First-principles data

Fe4Pt4Ni (I4/mmm), (100) surface, 4.0 Å film by DFT-r2SCAN → work function 4.5 eV